Simulation summary

According to RPBE, the C54 TiSi2(001) / about 10 Å of melt-quenched TiN / C54 TiSi2(001) junction (the lowest in energy of 3 small samples, listed from the bottom up, close-packed rows parallel, with a the shortest axis and c the longest) (remark: the same calculation in r2SCAN missed its lab check; a learned potential made the glass; the parted faces rebuild) has a relaxed work of separation at the weakest rigid cut of 1.57 J/m2.